TlFe3(SO4)2(OH)6 (R-3m): theory against experiment

Curie-Weiss temperature: calculated: r2SCAN+U -421 K | expt.: -838 K (jarosite); -813 K (jarosite)